Computed values

Crystal, Space group, System, Theory, Result
rhombohedral Al4CoRh2Ru, No. 166, -, PBEsol, E_f -0.88 eV/atom
KRhSe2, R-3m, -, PET-OMat-S (machine-learned potential), stiffness matrix element C44 25.21 GPa; Hill-averaged Poisson ratio 0.263; longitudinal sound velocity v_l (polycrystalline) 4.075 km/s; transverse acoustic velocity v_T in polycrystalline form 2.312 km/s; Debye temperature (elastic) 267.6 K
orthorhombic Fe2CrSi3, No. 65, -, r²SCAN, K_0 165 GPa
Sn2PtTe6, P-3m1, -3.6% biaxial strain in the (10-10) plane, rev-vdW-DF2, average DOS within approximately ±0.2 eV of the Fermi level 0.509 states/eV per atom; half-trace of the in-plane stress tensor (compression negative) -2.543 GPa
SnZrSe2Te2, C2/m, -, HSE06+D3(BJ), calculated energy gap 0.00 eV
orthorhombic Cu5AuAg2, No. 74, -, r²SCAN, average DOS within approximately ±0.4 eV of the Fermi level 0.258 states/eV per atom; energy relative to the Cmmm ordering -9.403 meV/atom
AgHF2, P63/mmc, -, SevenNet-0 (machine-learned potential), Voigt–Reuss–Hill shear modulus 3.98 GPa; Young's modulus (Voigt–Reuss–Hill average) 11.51 GPa; stiffness matrix element C11 37.76 GPa; stiffness matrix element C12 30.82 GPa; stiffness matrix element C13 35.48 GPa; stiffness matrix element C33 58.67 GPa
rhombohedral In2AgNi2Cu3, No. 160, -, PBEsol, mean atomic volume 13.9 A^3/atom